DFT (PBEsol) gives AuPdNi2 in I-4m2 a density of states within about 0.2 eV of the Fermi level of 1.566 states/eV per atom, a mean Fermi velocity of 2.251 10⁵ m/s, a spin polarisation near the Fermi level of -75.64 %, a largest spin moment on one atom of 0.623 μB, a Drude plasma energy (mean over directions) of 5.386 eV and a Drude plasma energy (in the basal plane) of 5.450 eV.

r2SCAN meta-GGA predicts that HgCsBr₃ in Pm3̄m (remark: doubtful) has a density of states within about 0.2 eV of the Fermi level of 0.105 states/eV per atom.

r2SCAN meta-GGA gives Ag₄S₃ in R3̄m a density of states within about 0.2 eV of the Fermi level of 0.594 states/eV per atom.

revPBE predicts that RhCo2Ni in Pmm2 has a density of states within about 0.2 eV of the Fermi level of 0.969 states/eV per atom, a mean Fermi velocity of 2.828 10⁵ m/s, a spin polarisation near the Fermi level of -46.24 % and a largest spin moment on one atom of 1.937 μB.